ordered Cs₀.₅K₂.₅P [P3m1] | DFT-HSE06 | computed minimum direct band gap 0.879 eV
C₂H₆Se₆ [P2₁/c] | HSE06+D3 | a 9.314 Å | b 4.342 Å | lattice parameter c 15.42 Å | density 2.902 g/cm^3 | mean distance to the closest neighbouring atom 1.517 Å | β angle of the conventional unit cell 112.4 degrees
COSe [R3m], biaxial ε∥ = +4.5%, (101̄0) plane | DFT (LDA) | total energy per atom referenced to zero strain 5.612 meV per atom | mean in-plane stress (negative in compression) 0.963 GPa
iron(III) arsenate (FeAsO₄) [I4₁/a], at 6 gigapascals | r²SCAN+rVV10 | total magnetic moment per atom 0.8 Bohr magnetons per atom
CaFeAs₂O₆ [R3] | OFR2 | strong optical absorption onset E_onset at 10 μm⁻¹ 1.473 eV | spectral reflectance at 589 nm 17.88 % | index of refraction at 589 nm 2.018 | extinction coefficient at 589 nm 0.849 | index of refraction at 193 nm 1.596 | extinction coefficient at 193 nm 0.799
In5Ga3Bi8 [C2/m] | SevenNet-l3i5 (machine-learned potential) | frequency of the lowest Γ-point optical mode (negative values denote imaginary frequencies) -31.22 1/cm
ordered NaBr₀.₅I₀.₅, 2D sheet | PBEsol+D3(BJ)+U (remark: doubtful) | ionisation energy 6.2 eV
CuH₂OCl [Pmma] | DFT-HSE06 (remark: doubtful: it relaxed to a cell whose proportions differ from the given one's by over 8%) | computed minimum direct band gap 2.792 eV
TiIrCuIn [F-43m] | DFT-PBEsol (remark: without LO-TO splitting) | highest-frequency Γ mode without LO–TO splitting 213 1/cm
HgSc₂Zr [P4/mmm] | DFT-PBEsol | atomic volume 22 Å3/atom
SmIr₃B [Pm3̄m] | DFT (LDA) | total magnetic moment per atom 1.0 Bohr magnetons per atom
In₄Ga₃P₆Sb [R3m] | SevenNet-l3i5 (machine-learned potential) | frequency of the lowest Γ-point optical mode (negative values denote imaginary frequencies) 32.95 1/cm
BaHfAs₂ [P6₃/mmc] | SevenNet-l3i5 (machine-learned potential) | atomic volume 27 Å3/atom
K4Co7O16 [P21] | CAM-B3LYP | total magnetic moment per atom 0.4 Bohr magnetons per atom
Ba6CdBiSb [P-6] | DFT-PBEsol | formation energy per atom -0.6 eV per atom
LiYO₂ [P4/nmm], using the LiBiO₂ cell parameters | TPSS | strong optical absorption onset E_onset at 10 μm⁻¹ 4.927 eV | spectral reflectance at 589 nm 11.51 % | index of refraction at 589 nm 2.027 | extinction coefficient at 589 nm 0.011 | index of refraction at 193 nm 2.620 | extinction coefficient at 193 nm 0.806